Relaxed structures from a DFT study of Al on B's site next to O on N's site in BN (P63/mmc); at the measured lattice

They can include metastable forms, forms that only their symmetry keeps from distorting, and reference structures, such as a clean host or a free molecule. Many lattices were held, and may come from another functional. Learned potentials proposed many of the starting structures, and made any amorphous part.

A supercell with the defect (1 Al, 83 B, 83 N and 1 O atoms, charge -1), relaxed in r2SCAN:
168
Lattice="-8.764 6.5056 -6.661 -8.764 6.5056 6.661 8.764 6.5056 -6.661" pbc="T T T"
N -1.107 13.786 -11.933
O 0.249 11.441 -11.218
B -6.271 9.4 -8.361
B -3.766 9.405 -8.336
B -1.265 9.407 -8.305
B 1.239 9.408 -8.291
B 3.741 9.408 -8.342
N -5.017 10.128 -8.346
N -2.514 10.13 -8.324
N -0.012 10.13 -8.293
N 2.489 10.132 -8.297
B -5.019 11.573 -8.349
B -2.515 11.576 -8.334
B -0.014 11.578 -8.298
N -6.271 12.293 -8.347
N -3.766 12.297 -8.346
N -1.263 12.298 -8.314
B -6.276 13.742 -8.341
B -3.77 13.743 -8.342
B -1.265 13.743 -8.331
N -5.021 14.464 -8.328
N -2.516 14.465 -8.337
B -5.032 15.915 -8.302
N -6.274 16.633 -8.256
Al -9.671 18.609 -5.932
N 5.134 7.174 -5.15
B 5.121 5.708 -5.145
B 3.888 7.894 -5.061
B 6.398 7.917 -5.146
N -3.626 5.003 -4.99
N -1.133 5.005 -5.013
N 1.361 5.006 -5.002
N 3.852 5.003 -5.013
B -2.378 5.73 -5.003
B 0.117 5.73 -5.004
B 2.615 5.729 -5.01
N -4.887 7.171 -4.955
N -2.385 7.174 -4.999
N 0.118 7.175 -5
N 2.623 7.176 -5.026
B -8.659 7.934 -5.019
B -3.636 7.897 -4.989
B -1.131 7.899 -4.996
B 1.374 7.899 -5.001
N -6.143 9.336 -4.977
N -3.638 9.339 -5.009
N -1.134 9.342 -5
N 1.369 9.343 -4.994
N 3.876 9.346 -5.016
B -9.898 10.082 -4.977
B -7.388 10.08 -4.956
B -4.89 10.058 -5.007
B -2.385 10.064 -5.011
B 0.119 10.067 -4.985
B 2.623 10.064 -4.99
N -9.896 11.529 -4.969
N -7.387 11.524 -4.977
N -4.888 11.505 -5.026
N -2.386 11.507 -5.03
N 0.116 11.509 -5.005
B -8.644 12.243 -4.964
B -6.134 12.232 -5.005
B -3.635 12.227 -5.033
B -1.133 12.23 -5.006
N -6.131 13.676 -4.996
N -3.634 13.674 -5.039
N -1.135 13.677 -5.027
B -4.879 14.396 -5.007
B -2.382 14.398 -5.031
N -4.875 15.842 -4.974
N -6.109 4.996 -4.852
B -4.867 5.729 -4.941
N -7.402 7.153 -4.887
B -6.146 7.887 -4.942
N -8.633 9.377 -4.936
N -8.64 13.689 -4.941
B -9.891 14.42 -4.924
B -7.38 14.389 -4.939
N -7.366 15.832 -4.851
N -9.882 15.874 -4.877
B -6.116 16.56 -4.889
B -7.334 5.717 -4.769
B -8.603 16.532 -4.765
B -2.521 2.901 -1.752
B -2.522 11.587 -1.834
N -3.789 12.303 -1.839
N -1.302 12.316 -1.831
B -3.778 13.747 -1.805
B -1.28 13.739 -1.837
N -2.533 14.478 -1.841
B -0.013 2.886 -1.721
N -3.774 3.627 -1.695
N -1.266 3.62 -1.724
N 1.24 3.618 -1.697
B -3.768 5.07 -1.663
B -1.263 5.063 -1.693
B 1.241 5.061 -1.689
N -2.516 5.789 -1.678
N -0.011 5.784 -1.685
B -2.512 7.237 -1.684
B -0.011 7.234 -1.687
N -8.775 7.961 -1.661
N -3.767 7.961 -1.671
N -1.265 7.953 -1.703
N 1.24 7.953 -1.679
B -11.284 9.406 -1.671
B -8.777 9.406 -1.667
B -6.269 9.409 -1.673
B -3.759 9.413 -1.705
B -1.247 9.412 -1.688
N -12.533 10.128 -1.657
N -10.028 10.128 -1.666
N -7.525 10.129 -1.669
N -5.022 10.131 -1.712
N -2.518 10.132 -1.737
B -12.537 11.574 -1.663
B -10.03 11.574 -1.658
B -7.526 11.575 -1.671
B -5.025 11.577 -1.75
N -13.78 12.298 -1.67
N -11.279 12.297 -1.657
N -8.778 12.298 -1.654
N -6.28 12.3 -1.701
B -13.784 13.74 -1.679
B -11.281 13.742 -1.654
B -6.276 13.745 -1.688
N -15.031 14.466 -1.706
N -12.528 14.466 -1.665
N -5.03 14.471 -1.726
B -6.271 5.072 -1.625
N -7.523 5.794 -1.629
N -5.02 5.794 -1.636
B -7.523 7.241 -1.643
B -5.016 7.242 -1.647
N -6.271 7.962 -1.648
B 1.218 9.414 -1.63
N -0.017 10.113 -1.591
B -15.057 11.585 -1.629
B -8.778 13.743 -1.645
N -10.027 14.466 -1.643
N -7.528 14.468 -1.646
B -0.059 11.601 -1.193
N -2.462 11.441 1.396
N -11.146 9.34 1.632
N -8.65 9.341 1.647
B -9.897 10.065 1.641
N -2.39 2.863 1.652
B -3.639 3.573 1.666
N -6.146 5.004 1.684
N -3.64 5.02 1.69
B -7.399 5.725 1.686
B -4.898 5.729 1.697
B -2.386 5.743 1.697
N -7.4 7.172 1.674
N -4.9 7.171 1.708
N -2.382 7.189 1.715
B -8.649 7.894 1.654
B -6.151 7.895 1.693
B -3.65 7.892 1.73
N -6.155 9.34 1.68
N -3.66 9.322 1.737
B -12.39 10.063 1.66
B -7.4 10.066 1.663
B -4.903 10.064 1.685
B -2.423 10.065 1.652
N -8.781 7.956 4.918
B -7.522 7.216 4.968
N -7.514 5.8 5.066
